First-principles data

Formula, Symmetry, Method, Remark, Energy of mixing from HfSnGe2O8 and HfSnSi2O8 in the Cm structure [meV/atom]
HfSnSiGeO8, Cm, MACE-MPA-0 (machine-learned potential), doubtful: the cell and its end members may not have kept one structure, 6.096